{"formula": "Mg₃Hf₄Zr₂", "sg": "No. 2", "xc": "mBEEF", "volume [Å³ per atom]": 22.3}